compound  space group  method  calculated energy band gap [eV]  experiment
Ga2Si2O7  P-1, triclinic  hybrid DFT (HSE06)  5.75  -
disodium cyanamide  C2/m, monoclinic  hybrid DFT (HSE06)  4.66  -
chalcopyrite LiInSe2  I-42d  DFT (r2SCAN)  2.12  LiInSe2 (Pna21): band gap = 2.86 eV
YBiOSe2  P4/nmm  hybrid DFT (HSE06)  1.02  -
KLu2CuS4  Cmcm, orthorhombic  an optimally tuned hybrid with spin-orbit coupling  2.66  -
AgCuAl2Se4  I-42m, tetragonal  hybrid DFT (HSE06)  1.76  -
Li2MnSiS4  I-4  hybrid DFT (HSE06)  3.86  -
HgSnAs2  P-4m2  r²SCAN+rVV10  0.00  -